Compound & Space group & Case & Method & Directionally averaged tensile surface stress [N/m] \\
\hline
AuTh(0 0 1) & Cmcm & top layer AuTh, then AuTh & r2SCAN & 1.7 \\